DFT results

- AgPd (space group P4/nmm), 4/4 superlattice: LDA theoretical band gap 0.0 eV